DFT-PBEsol predicts that orthorhombic PtNiCo2B2 in Fmm2 has a density of 11.64 g/cm³, an average nearest-neighbor distance of 2.148 Å, a mean Ni–neighbor distance (15 nearest neighbors) of 2.519 Å and a mean Pt–neighbor distance (15 nearest neighbors) of 2.527 Å.
DFT-r2SCAN gives orthorhombic Sn6W2Mo in C222 a density of 11.16 g/cm³, an average nearest-neighbor distance of 2.899 Å, a unit-cell edge length a of 5.202 Å, a unit-cell parameter b of 9.014 Å, a length of lattice vector c of 7.462 Å and a mean Mo–neighbor distance (10 nearest neighbors) of 2.961 Å.
DFT-PBE predicts that Ir3Ni2PtCu3 in P31m has a density of 15.04 g/cm³, an average nearest-neighbor distance of 2.600 Å, a unit-cell edge length a of 4.626 Å, a length of lattice vector c of 6.431 Å, a mean Ni–neighbor distance (12 nearest neighbors) of 2.645 Å and a mean Pt–neighbor distance (12 nearest neighbors) of 2.656 Å.
DFT-PBE gives FeGe2TaO6 in Fm-3m a density of 6.892 g/cm³, an average nearest-neighbor distance of 2.062 Å, a unit-cell edge length a of 7.723 Å and a mean Ge–neighbor distance (12 nearest neighbors) of 2.731 Å.
DFT-PBE gives rhombohedral Ta3SrC6 in R3m a density of 9.277 g/cm³, an average nearest-neighbor distance of 1.739 Å, a unit-cell edge length a of 11.44 Å, a length of lattice vector c of 3.331 Å and a mean Ta–neighbor distance (6 nearest neighbors) of 2.235 Å.
DFT-r2SCAN predicts that Sn2Pb2Si4C5Ge3 in Pm has a density of 6.120 g/cm³, an average nearest-neighbor distance of 2.082 Å, a unit-cell edge length a of 6.531 Å, a unit-cell parameter b of 3.508 Å, a length of lattice vector c of 12.34 Å and an angle β between the conventional lattice vectors a and c of 90.55 degrees.
DFT-PBEsol gives cubic ordered Cd0.25Hg0.75Te in P-43m a density of 7.396 g/cm³, an average nearest-neighbor distance of 2.810 Å, a unit-cell edge length a of 6.503 Å, a mean Cd–neighbor distance (4 nearest neighbors) of 2.805 Å and a mean Hg–neighbor distance (4 nearest neighbors) of 2.819 Å.
DFT-PBEsol predicts that monoclinic Y2CaTeSe3 in Pm has a density of 4.768 g/cm³, an average nearest-neighbor distance of 2.856 Å, a unit-cell edge length a of 7.042 Å, a unit-cell parameter b of 4.155 Å, a length of lattice vector c of 7.185 Å and an angle β between the conventional lattice vectors a and c of 105.2 degrees.